{"formula": "In4SbN3", "sg": "P-43m", "xc": "DFT-LDA", "remark": "doubtful", "density of states within about 0.4 eV of the Fermi level [states/eV per atom]": 0.255}